Simulation summary

- wurtzite AlN alloyed with Mg and Hf at 8.33% and 8.33% of the cation sites, respectively, (0001) film, +1% biaxial strain, Al$_{40}$Mg$_{4}$Hf$_{4}$N$_{48}$ SQS cell, homogeneous polarization switching via the h-BN-like structure: r²SCAN+rVV10 (remark: not checked against measurements) polarization switching barrier 255.2 meV per formula unit, reaction energy of polarization switching, E$_{final}$ − E$_{initial}$, without dopant rearrangement 3.0 meV per formula unit, P$_{s}$ = ΔP/2 along the c axis 118.8 μC/cm2
- loss of one H atom from adsorbed CH$_{3}$OH to the Ir(211) surface, leaving CH$_{2}$OH* and H*, at a fluorine precoverage of 12.8 atoms per nm², supercell area of 1.09 nm²: RPBE//rev-vdW-DF2 activation energy from the adsorbed reactant 0.90 eV, reverse barrier height, E$_{b}$,rev, from products at infinite separation on the surface 0.35 eV, transition-state destabilization relative to the clean surface, both energies referenced to the gas (positive = less stable) -0.42 eV
- (0001) surface of LaF$_{3}$, ligand transfer F* + Al(CH3)3 → CH3* + AlF(CH3)2, which hands CH3 to a top La atom (originally bonded to 9 F; already with 1 CH3 in place of as many F), 1.33 nm² supercell: RPBE//r²SCAN+rVV10 (remark: r2SCAN+rVV10 missed its lab check on barriers; a higher saddle may lie on the way; a lower path may exist; the ligand ends on another atom) largest cumulative energy rise from any state to a later one on the reaction and desorption pathway 1.56 eV
- clean α-Al$_{2}$O$_{3}$(0001), C atom (bonded to 2 H, and to O and Al of the surface) of intact adsorbed CH2, adsorbed at an areal density of 0.73/nm²: PBEsol ΔSCF on r²SCAN+rVV10 geometries (remark: not checked against measurements) C 1s core-level shift with respect to C bound to 4 H atoms in gaseous CH$_{4}$ -1.03 eV
- hydroxylated wurtzite ZnO(0001) (5.6 bridging OH/nm²), F atom (bonded to B, and to Zn of the surface; one of 2 alike) of intact adsorbed BF3, adsorbed at an areal density of 0.92/nm²: r²SCAN ΔSCF on r²SCAN+rVV10 geometries (remark: not checked against measurements; the slab has an unscreened polarization field; a bond of the surface opens) F 1s BE shift (reference: F attached to B in BF$_{3}$ vapor) -5.47 eV, initial-state component of the F 1s binding energy shift with respect to F bound to B in gaseous BF$_{3}$ -3.17 eV, final-state effect on the F 1s core-electron binding energy shift from F bonded to B in gaseous BF$_{3}$ -2.30 eV
- hydroxylated α-cristobalite SiO$_{2}$(101) (single silanols, 4.9 OH/nm²), Zn atom (bonded to 2 O of the surface) of the adsorbed product of the step O-ZnCl* + H → O-Zn* + HCl (earlier: ZnCl2 binds at O-H and loses Cl as HCl), adsorbed at an areal density of 0.61/nm²: HSE06 ΔSCF on r²SCAN+rVV10 geometries (remark: not checked against measurements; the product may have lower forms; about the mean of a spin-split line) Zn 2p3/2 core-level shift with respect to Zn bound to 2 Cl atoms in gaseous ZnCl$_{2}$ -2.07 eV
- Ga vacancy near the GaN(0001)/HfO$_{2}$ interface, 0.9 Å into GaN from interface 1, Ga-polarity (0001) face of GaN touching HfO$_{2}$, 3 bonds to N and 1 to O: HSE06 (remark: one site in one model; this method missed its lab check) (-2/-3) charge transition level above the VBM of GaN 2.06 eV, trap level (-2/-3) below E$_{C}$ of GaN 1.15 eV, -2/-3 CTL referenced to the VBM of amorphous HfO$_{2}$ 3.12 eV, E$_{c}$ − E(-2/-3), amorphous HfO$_{2}$ 2.43 eV
- IrSi [Pnma], free-standing (101) slab, 1.25 nm thick,, 18 atomic planes, Ir termination top and bottom, bulk-truncated d$_{12}$(Ir–Si) = 0.21 Å, 300 K, I ∥ [010]: RPBE on rescaled r²SCAN geometries (remark: not checked against measurements; functionals differ widely on its moments) ballistic electrical conductance per unit width with a rigid -0.2 eV shift of the Fermi level 8.48 G₀/nm, ballistic electrical conductance per unit width with a rigid -0.1 eV shift of the Fermi level 10.3 G₀/nm, ballistic electrical conductance per unit width with a rigid +0.1 eV shift of the Fermi level 9.84 G₀/nm, ballistic electrical conductance per unit width with a rigid +0.2 eV shift of the Fermi level 9.77 G₀/nm
- zircon-type HfSiO$_{4}$, defect pair of interstitial hydrogen and a vacancy on the hafnium sublattice (H$_{\mathrm{i}}$–V$_{\mathrm{Hf}}$), charge -1, atom: O with 1 O at 1.49 Å, 1 Si at 1.71 Å and 1 Hf at 2.36 Å, 2.3 Å from the defect: PBEsol ΔSCF on r²SCAN geometries (remark: such values missed their lab check; less sure, as charge may have moved towards the hole) E$_{B}$(O 1s) − E$_{B}$(O 1s, perfect crystal) 1.88 eV
- W self-diffusion along the coincidence interface of W(110) with Al-terminated α-Al2O3(0001), matched at 11:4 surface cells, rotated by 7.1°, Al2O3 strained by 3% and -3.4%: RPBE (remark: the same calculation in r2SCAN missed its lab check; an idealized interface; metastable, as the host can rebuild around the defect; the path in the bulk is nearly flat, and its top is unsure; the cell's two interfaces act on each other across the thin layer) minimum activation energy over directions, referenced to bulk diffusion -2.24 eV
- fluorinated monoclinic HfO2(-111), with 18.3 F per nm², after 4.6 exchanges per nm² of O for 2 F, one impact of a neutral 50 eV Ar atom, incident along the normal, on a line that passes 0.85 Å from F 2.1 Å below the top and 1.61 Å from Hf 2.9 Å below the top, slab at 0 K: r²SCAN molecular dynamics (remark: not checked against measurements; one trajectory, not a mean) KE of reflected Ar 1.92 eV, retained energy fraction of reflected Ar 3.8 %, polar exit angle θ$_{f}$ of scattered Ar, measured from the normal 19 deg, angle between the incoming and outgoing velocity vectors of the reflected argon 161 deg
- vacancy-compensated Eu-doped Pca2₁ ZrO$_{2}$, Eu on 6.25% of cation sites and vacancies on 1.56% of O sites, zero stress, single Zr$_{30}$Eu$_{2}$O$_{63}$ SQS, single domain, axis 1 ∥ long axis, axis 3 ∥ P (fluorite reference): PBEsol (remark: not checked against measurements) elastic constant C$_{11}$ 341 GPa, elastic constant C$_{22}$ 366 GPa, elastic constant C$_{33}$ 369 GPa, elastic constant C$_{23}$ 131 GPa, elastic constant C$_{13}$ 117 GPa, elastic constant C$_{12}$ 144 GPa
- Sn_In defect near the interface between amorphous Al$_{2}$O$_{3}$ and the amorphous In$_{3}$GaZn$_{2}$O$_{8}$ beneath it, 6.6 Å into the amorphous In3GaZn2O8 from interface 1, at a site bonded to 6 O, Fermi level at the VBM of amorphous In3GaZn2O8, against grey Sn and tetragonal In: HSE06 (remark: one site in one model; a hybrid's energy for a metal is a doubtful reference; not checked against measurements) formation energy, charge state +1 -2.59 eV
- antipolar orthorhombic (Pbca) ZrO2 with Ca on 6.25% of the cation sites and Nb on 12.5% of the cation sites, stress-free, one quasi-random Zr26Nb4Ca2O64 cell: r²SCAN+rVV10 (remark: not checked against measurements) computed VBM–CBM gap (counting any defect levels) 3.15 eV
- Pt on Si's site near the interface of SiO2 on Si0.75Ge0.25(001) strained to Si, d$_{int}$ = 3.4 Å (in Si$_{0.75}$Ge$_{0.25}$, from interface #1): HISS (remark: one site in one model; one charge is only metastable) (+1/0) charge transition level above the VBM of Si$_{0.75}$Ge$_{0.25}$ -0.11 eV, (-1/-2) charge transition level above the VBM of Si$_{0.75}$Ge$_{0.25}$ 1.27 eV
- the reactant complex of the gas-phase oxidative addition IrCl3 + N2H4 → Ir(NH2)2Cl3, triplet: ωB97M-V//ωB97X-D3(BJ) (remark: not checked against measurements; strong spin-orbit coupling is left out) ΔH(298 K) relative to separated reactants -187.7 kJ mol⁻¹